At the ωB97M-V/C-PCM//B3LYP-D4 with no outer waters and a literature proton hydration energy level, the aqueous half-reaction [Ce(C2O4)(H2O)6]²⁺ + H2O + e⁻ ⇌ [Ce(C2O4)(H2O)7]⁺ (ligand, in any protonation state: oxalate) (remark: the same calculation in ωB97M-V/SMD missed its lab check) shows a standard reduction potential vs SHE of 2.65 V.
At the r2SCAN on HSE06 geometries level, the complex formed by a substitutional beryllium dopant and a substitutional silicon dopant (Be_C–Si_C) in C (space group Fd-3m) (charge -1, spin 1/2, about C3v symmetry, nucleus: C with 4 C at 1.54 to 1.56 Å, 4.23 Å from the atom with the most spin, mean of 3 alike) (remark: in a test radical the isotropic part was over 25% off the all-electron value) shows an isotropic ¹³C hyperfine coupling a of 8.28 MHz and an axial ¹³C hyperfine coupling b (A∥ = a + 2b) of 0.63 MHz.
According to HSE06, the complex formed by tungsten incorporated on the hafnium sublattice and a hafnium vacancy (W_Hf–V_Hf) in monoclinic HfO2 (charge -3, spin 1/2, about C1 symmetry, nucleus: W with 7 O at 1.81 to 2.31 Å, part of the defect and with the most spin) has a net spin on the atom (in its Voronoi cell) of 0.732 electrons, a net s spin on the atom (in its PAW sphere) of 0.039 electrons, a net p spin on the atom (in its PAW sphere) of 0.002 electrons, a net d spin on the atom (in its PAW sphere) of 0.706 electrons and a net f spin on the atom (in its PAW sphere) of 0.001 electrons.
According to optB86b-vdW on r2SCAN geometries, vacancy-assisted iron migration in Ni2Al3 (space group P-3m1) (on Al's site, paired with a vacancy of Al) (remark: not checked against measurements; activation energies built on it missed their lab check) has a migration barrier (within the (001) plane) of 0.89 eV, a upper bound on the migration barrier (in all three dimensions) of 1.00 eV and a top of the highest hop in which the guest moves (above the lowest guest-vacancy pair) of 1.00 eV.
At the rev-vdW-DF2 + harmonic transition-state theory level, out-diffusion of C at the ε-TaN(10-11) surface terminated by N (1.2 C atoms/nm², from its most stable site up to 2.15 Å deep to that on the surface) (remark: not checked against measurements; a host atom moved far off its site; metastable, as a structure with a displaced host atom lies lower; rough, as the saddle is mainly a motion of other atoms) shows a log10 of the rate constant in s⁻¹ (200 °C) of 0.9, a log10 of the rate constant in s⁻¹ (300 °C) of 3.0 and a log10 of the rate constant in s⁻¹ (400 °C) of 4.5.
At the HSE06 level, interstitial O near the interface of HfO2/SiO2 on Si(001) (0.1 Å into the amorphous SiO2 from interface 2, the first interface of SiO2 with HfO2, bonded to 1 Hf + 1 O + 1 Si at charge 0, bonded to 1 Hf + 1 Si at charge -2) (remark: one site in one model; one charge is only metastable; the defect moves or rebonds away from this site; its depth differs with its charge; this method missed its lab check) shows a transition level above valence band of Si (-1/-2) of -2.54 eV, a transition level below conduction band of Si (-1/-2) of 3.67 eV, a transition level above valence band of amorphous SiO2 (-1/-2) of 0.97 eV, a transition level below conduction band of amorphous SiO2 (-1/-2) of 6.51 eV, a transition level above valence band of amorphous HfO2 (-1/-2) of 0.65 eV and a transition level below conduction band of amorphous HfO2 (-1/-2) of 4.90 eV.
At the HSE06 level, the complex formed by carbon incorporated on the oxygen sublattice and the copper interstitial (C_O–Cu_i) in α-quartz SiO2 (space group P3_221) (in its lowest form at each charge) (remark: not checked against measurements) shows a lowest principal value of the elastic dipole (positive if it expands the crystal) (charge -1, Fermi level at the valence band top) of 0.8 eV, a middle principal value of the elastic dipole (positive if it expands the crystal) (charge -1, Fermi level at the valence band top) of 5.6 eV and a highest principal value of the elastic dipole (positive if it expands the crystal) (charge -1, Fermi level at the valence band top) of 9.0 eV.
At the RPBE//rev-vdW-DF2 level, MoO2Br2 adsorbate on tetragonal MoSi2(112) (Si termination) precovered with N(CH3)2 at 4.0 nm⁻² (1.24 nm² cell) (remark: the same calculation in rev-vdW-DF2 missed its lab check on clean surfaces; the surface itself rearranges) shows an adsorption energy (negative if bound) of 0.18 eV.
According to LAK on r2SCAN geometries, an In atom (bonded to 5 O; 3.30 Å from the defect) at interstitial H (charge +1; as a hydroxyl; nearest metals In at 2.8 Å, In at 2.9 Å, In at 2.9 Å, In at 3.0 Å and In at 3.0 Å) in amorphous In-Ga-Zn oxide (In:Ga:Zn = 10:1:1) (remark: such values missed their lab check, which had only other elements; a learned potential made the glass; includes a lasting rearrangement of the glass) has a quadrupole coupling C_Q of ¹¹⁵In of 211 MHz.
At the transition-state theory on HSE06//r2SCAN+rVV10 level, one adsorbed In atom on the bare (10-10) surface of GaN (remark: the same calculation in r2SCAN+rVV10 missed its lab check on barriers; the prefactor is assumed, and may be tenfold off) shows a rate per path of hopping in the easiest direction (25 °C) of 6.2e+06 s⁻¹, a rate per path of hopping in the easiest direction (100 °C) of 1.2e+08 s⁻¹, a rate per path of hopping in the easiest direction (250 °C) of 4.1e+09 s⁻¹ and a rate per path of hopping in the easiest direction (400 °C) of 3.1e+10 s⁻¹.
At the LDA level, the perovskite phase of GdScO3 ((110) film at -2% biaxial strain, space group Pnma) (remark: not checked against measurements) shows a strain energy relative to the stress-free cell of 13.0 meV per formula unit and a mean in-plane stress (positive if tensile) of -1.9 GPa.
According to r2SCAN, rs-AlN with 16.7 cation% In and 16.7 cation% Y (stress-free, one quasi-random Al32In8Y8N48 cell) (remark: the same calculation in r2SCAN+rVV10 missed its lab check) has an energy relative to the wurtzite phase of 418.6 meV per formula unit.
At the harmonic transition-state theory on RPBE//rev-vdW-DF2 level, the elementary step CH3I* → CH3* + I* on D0₂₃-type ZrAl3(110) with Al termination shows a log10 of the forward rate constant in s⁻¹ (200 °C) of 6.9, a log10 of the forward rate constant in s⁻¹ (300 °C) of 7.9, a log10 of the forward rate constant in s⁻¹ (400 °C) of 8.5, a log10 of the backward rate constant in s⁻¹ (300 °C, per site at unit coverages) of -8.0 and a log10 of the reaction probability per collision from the gas (300 °C) of -6.8.
According to r2SCAN+rVV10 with PBEsol's Born charges and ε∞, perovskite PbTiO3 ((110) film at -2% biaxial strain, space group Pm, pseudocubic axes a ≤ b, single domain at 0 K and fixed strain) (remark: this method missed its lab check; the cell is polar, so this may be a frozen ferroelectric's response) has a lowest principal static permittivity of 32.9, a middle principal static permittivity of 156 and a highest principal static permittivity of 229.
At the LAK on r2SCAN geometries level, an In atom (bonded to 5 O; 3.76 Å from the defect) at an O vacancy holding one H (charge -1; as H on metal; the missing O was bonded to 2 In and 2 Zn; nearest metals In at 2.0 Å, Zn at 2.0 Å, In at 2.1 Å, Zn at 2.3 Å and Ga at 3.4 Å) in amorphous In-Ga-Zn oxide (In:Ga:Zn = 2:1:2) (remark: such values missed their lab check, which had only other elements; a learned potential made the glass; it may ionize in a larger cell; metals trap two of the electrons, and in HSE06 such forms are almost never as stable as charge +1) shows a quadrupole coupling C_Q of ¹¹⁵In of 322 MHz.
At the r2SCAN+rVV10 level, a Cl atom (in CH3Cl2Si; bonded to Si, and to Zr of the surface; one of 2 alike) of reacted SiMeCl3 (split into CH3Cl2Si (on O and Zr) and Cl (on Zr)) on pristine monoclinic ZrO2(-111) (coverage 0.75 per nm²) (remark: other products may be lower) shows a bond length Cl-Si of 2.09 Å, a bond length Cl-Zr (to the surface) of 3.03 Å and a height above the adsorbate-free surface's top heavy atom of 1.7 Å.
According to HSE06, Fe on Ga's site in zinc-blende GaAs (space group F-43m) (in its lowest form at each charge) has a relaxation volume (charge -1, Fermi level at the valence band top) of 0.9 Å³, a relaxation volume (charge -1, Fermi level at the conduction band bottom) of -17.8 Å³, a slope of the formation energy with tensile biaxial strain in the (001) plane (charge -1, Fermi level at the valence band top) of -5 meV/% and a slope of the formation energy with tensile strain under uniaxial stress along [110] (charge -1, Fermi level at the valence band top) of -2 meV/%.
According to ωB97X-D3(BJ), gaseous PCl2(hmds) (name: (bis(trimethylsilyl)amino)dichlorophosphine) has a zero-point energy of 6.432 eV.
According to harmonic transition-state theory on optB88-vdW//rev-vdW-DF2, the reaction Ru(Me-amd)(CO)2* → Ru(Me-amd)(CO)* + CO* on Al/Ru-terminated RuAl(110) (Me-amd: N,N'-dimethylacetamidinate) (remark: the same calculation in rev-vdW-DF2 missed its lab check on barriers; an earlier saddle may be higher) has a log10 of the forward rate constant in s⁻¹ (200 °C) of 8.3, a log10 of the forward rate constant in s⁻¹ (300 °C) of 8.9, a log10 of the forward rate constant in s⁻¹ (400 °C) of 9.4 and a log10 of the backward rate constant in s⁻¹ (300 °C, per site at unit coverages) of 8.0.
At the transition-state theory on r2SCAN+rVV10 with rev-vdW-DF2's prefactor level, one Bi atom adsorbed on bare β-Mo2N-type tetragonal W2N(001) (remark: this method missed its lab check on barriers; the slab's magnetism may be an artefact; the surface is metastable, as it has a lower form) shows a rate per path of hopping in the easiest direction (25 °C) of 6.4e-15 s⁻¹, a rate per path of hopping in the easiest direction (100 °C) of 1.4e-09 s⁻¹, a rate per path of hopping in the easiest direction (250 °C) of 0.0018 s⁻¹ and a rate per path of hopping in the easiest direction (400 °C) of 4.4 s⁻¹.
According to r2SCAN with half a core hole, an O atom (neighbours Zn at 1.95 Å (which has 4 O), Zn at 1.96 Å (4 O), In at 2.09 Å (5 O), Zn at 2.14 Å (4 O)) in amorphous indium-zinc oxide (1:2 In:Zn) (defect-free, quenched sample 7, 1 eV broadening, energy scale calibrated to ZnO's measured peak) (remark: not checked against measurements; a learned potential made the glass) has a peak cross-section of the O K-edge absorption (1st of 2 peaks) of 0.99 Mb and a peak cross-section of the O K-edge absorption (2nd of 2 peaks) of 1.12 Mb.
According to ωB97M-V/C-PCM//B3LYP-D4, the aqueous cleavage of the Si-O bond of Si(OSiH3)2(OH)-OSiH3 (a cluster model of SiO2) by H3PO4 with H3O⁺ (3 further explicit waters, etchant at 1 mol/L, its parts already together, associative path) (remark: this method missed its lab check) has a Gibbs energy of the product complex relative to the separated reactants (25 °C) of 50.8 kJ/mol.
According to PBEsol, the band of the antisymmetric C-H stretch of CH3 bonded to Si (6 modes per cell) at the reacting site after the step SiMe3(NMe2) → SiMe3* + NMe2* on bare Ag(111) (1.2 nm² cell) (remark: such values missed their lab check in r2SCAN+rVV10; the product may have lower forms) has a harmonic wavenumber (intensity-weighted mean) of 3006 cm-1.
According to RPBE + harmonic transition-state theory on rescaled rev-vdW-DF2 geometries and vibrations, near-surface diffusion of N deeper into Al/Ni-terminated NiAl(110) (the most weakly bound atom of an adsorbed layer of 5.7 N atoms/nm² (4 per cell), with the others left on the surface, from its most stable site up to 2.15 Å deep to that 2.15 to 4.3 Å deep) (remark: not checked against measurements) has a log10 of the rate constant in s⁻¹ (200 °C) of 12.1, a log10 of the rate constant in s⁻¹ (300 °C) of 12.3 and a log10 of the rate constant in s⁻¹ (400 °C) of 12.4.